Calculated properties

We ran r2SCAN+rVV10 on CoCp(CO)2 adsorbed on hydroxylated wurtzite ZnO(0001), with 5.6 bridging OH per nm² (undissociated, 0.92 molecules/nm²) (remark: the slab has an unscreened polarization field; a bond of the surface opens) and found that its shortest bond from adsorbate Co to surface Zn is 2.53 Å, its shortest bond from adsorbate O to surface Zn is 2.00 Å, its shortest bond from adsorbate C to surface O is 1.30 Å, its largest change in Co-C bond length on adsorption is 0.195 Å, its largest change in C-O bond length on adsorption is 0.127 Å and its largest change in C-C bond length on adsorption is -0.018 Å.